| Formula | Case | Theory | Remark | Log10 of the rate constant of the reaction from the adsorbed state in s⁻¹ (250 °C) |
|---|---|---|---|---|
| amino-functionalized HfO2(001) (monoclinic phase, μ-NH2 coverage 3.8/nm², μ-OH coverage 3.8/nm²) | reaction MoO2Cl2 → MoO2Cl* + Cl*, A = 1.06 nm², P = 10 Pa | transition-state theory on optB88-vdW//r2SCAN+rVV10 | r2SCAN+rVV10 missed its lab check on sticking probabilities; a lower path may exist; the slab has a lower form | 6.1 |
| SiO2(101) (α-cristobalite, 4.9 surface Cl/nm²) | reaction MoOCl4 → MoOCl3* + Cl* (opening one of the surface's Si-O bonds), A = 1.63 nm², P = 10 Pa | transition-state theory on optB88-vdW//r2SCAN+rVV10 | r2SCAN+rVV10 missed its lab check on sticking probabilities; a lower path may exist; with estimated vibrations | -21.5 |